First-principles data

HfSr₆O₈ (Fm3̄m), (210) facet, Sr₂O₂ (out of Sr₄O₂) termination above O, from the bulk band edges by r2SCAN -> CBM depth below vacuum 0.56 eV
SnGa₂CdAs₄ (I4̄2m), (101) facet, a half layer of Cd termination above As, from the bulk band edges by r²SCAN+rVV10 -> CBM depth below vacuum 4.56 eV
GaLa₃OS₅ (Pnma), (100) facet, S termination above Ga, from the bulk band edges by r2SCAN -> CBM depth below vacuum 4.67 eV
stannous iodide (C2/m), (100) facet, I termination above I and Sn, from the bulk band edges by r²SCAN+rVV10 -> CBM depth below vacuum 3.91 eV
wurtz-stannite GaCd₂AgSe₄, (010) facet, Se termination above Ag, from the bulk band edges by HSE06 -> CBM depth below vacuum 4.83 eV
Sb₂TeSe₂ (R3̄m), (011̄8) facet, Se termination above Sb, from the bulk band edges by HSE06 -> CBM depth below vacuum 4.16 eV
Nb₂SrBa₃O₉ (P3̄m1), (0001) facet, a half layer of Sr termination above BaO₃, from the bulk band edges by r2SCAN -> CBM depth below vacuum -0.69 eV
YBi2ScO6 (R3), (11-20) surface, ending in O over O and O, from the bulk band edges by HSE06 -> CBM depth below vacuum 2.73 eV
VSnSr₂O₆ (P2₁/c), (001) facet, Sr₂O₂ termination above 2 O, from the bulk band edges by HSE06 -> CBM depth below vacuum 0.94 eV
MoNaSbO₅ (P2₁/c), (100) facet, Sb termination above O, from the bulk band edges by r2SCAN -> CBM depth below vacuum 2.20 eV
Cr₃InMn₂Se₈ (R3̄m), (101̄0) facet, a half layer of Cr₂Se₄ termination above Se, from the bulk band edges by r2SCAN -> CBM depth below vacuum 5.11 eV
CsUO₅SeCl (P2₁/c), (010) facet, a half layer of Cs termination above O, Cl, 2 O, USe, O, O, O, O, USe, 2 O, Cl, O, 2 Cs and O, from the bulk band edges by HSE06 -> CBM depth below vacuum 3.32 eV
InSb₃S₆ (P2₁/m), (101̄) facet, S termination above Sb (out of SbS) and S, from the bulk band edges by r²SCAN+rVV10 -> CBM depth below vacuum 4.36 eV
ZnCdSe₂ (I4̄2d), (102) facet, Se termination above Cd₂Zn₂Se₂, from the bulk band edges by r²SCAN+rVV10 -> CBM depth below vacuum 4.62 eV
AuBaSbTe₃ (P2₁/m), (111̄) facet, 2 Te termination above Au, from the bulk band edges by r²SCAN+rVV10 -> CBM depth below vacuum 4.15 eV
Sr3Ti2O5F4 (I4/mmm), (001) surface, ending in TiO2 over SrO, from the bulk band edges by HSE06 -> CBM depth below vacuum 3.40 eV
SnGaCuS₄ (I4̄), (100) facet, a half layer of S termination above a half layer of S and CuGaSn, from the bulk band edges by HSE06 -> CBM depth below vacuum 4.59 eV
orthorhombic VTmO₃, (121) facet, 2 O termination above 2 O and O, from the bulk band edges by r²SCAN+U (remark: 4f levels left out) -> CBM depth below vacuum 3.34 eV
Cu₂CaF₉ (P321), (011̄1) facet, F termination above 3 F, from the bulk band edges by r2SCAN (remark: The work function lies outside the usual range, so it may be wrong; The electron affinity lies outside the usual range, so it may be wrong) -> CBM depth below vacuum 9.17 eV
Gd11Y5O24 (C2), (110) surface, ending in GdO3 over 2 Gd and YO3, from the bulk band edges by HSE06 -> CBM depth below vacuum 0.28 eV
tetragonal Cu₃YBa₂O₆, (102) facet, O termination above CuO (out of CuO₂) and Ba, from the bulk band edges by r2SCAN -> CBM depth below vacuum 3.92 eV
Sb2Te2S (R-3m), (0001) surface, ending in Te over Sb, from the bulk band edges by r²SCAN+rVV10 -> CBM depth below vacuum 4.39 eV
Sm3MnAlS7 (P63), (11-20) surface, ending in Sm over SmS2, from the bulk band edges by r2SCAN (remark: 4f levels left out) -> CBM depth below vacuum 2.16 eV
C₁₀H₁₄CdN₄O₄ (P1̄), (011) facet, H termination above H (out of NH₂), C, C (out of CN), C, H, N (out of CN), NH (out of NH₂), H and C, from the bulk band edges by HSE06 -> CBM depth below vacuum 0.10 eV
Na₂HfO₆H₆ (R3̄), (101̄1) facet, H termination above O and Na, from the bulk band edges by r²SCAN+rVV10 -> CBM depth below vacuum 0.04 eV
Tl₂MnF₅·H₂O (Cmcm), (100) facet, Tl termination above F, from the bulk band edges by r²SCAN+U+rVV10 -> CBM depth below vacuum 3.99 eV
LiSiB6 (Cmce), (110) surface, ending in B over B and LiSiB4, from the bulk band edges by r2SCAN -> CBM depth below vacuum 2.93 eV
scandium carbodiimide (R3̄c), (112̄0) facet, CN₄ termination above 2 C, from the bulk band edges by HSE06 -> CBM depth below vacuum 3.14 eV
NaUP3O11 (P21/c), (010) surface, ending in NaO over 2 O, from the bulk band edges by r2SCAN -> CBM depth below vacuum 4.64 eV
two-layer pseudowollastonite (monocalcium silicate) (C2/c), (101̄) facet, O termination above Ca, from the bulk band edges by r2SCAN -> CBM depth below vacuum 2.28 eV
Ga₃InSb₄ (P4̄3m), (110) facet, Ga₂Sb₂ termination above InGaSb₂, from the bulk band edges by HSE06 -> CBM depth below vacuum 4.29 eV
Zn₂SrF₆ (P3̄1m), (101̄0) facet, 2 F termination above Zn, from the bulk band edges by r2SCAN -> CBM depth below vacuum 2.69 eV